First-principles data

Compound	Symmetry	Method	Bulk modulus [GPa]
Ag1 Au1 Se3 Te1	P2₁/m, #11	r²SCAN+rVV10	34
Cd4AsTe2I	I-42m	r²SCAN+rVV10	39
Ni2Pd2SnSi	P4mm	r2SCAN	164
K2 Mo2 Ni1 O8	Cmce, #64	r²SCAN+U	42
Al1 Cl1 O1	Pca2₁, #29	r²SCAN+rVV10	26
Au6 Ti1 Y1	Pmm2, #25	r2SCAN	132
Al5 Au1 V6	Immm, #71	r2SCAN	125
Au1 Nb2 Rh1	P4/mmm, #123	r2SCAN	220
Ag1 Cs2 F4	Cmce, #64	r2SCAN	31
MnTaVO6	P-31c	r²SCAN+U	132
Cu1 In1 Pd1 Sr1	R3m, #160	r2SCAN	53
Mg1 Pd1 Sr6	Amm2, #38	r2SCAN	14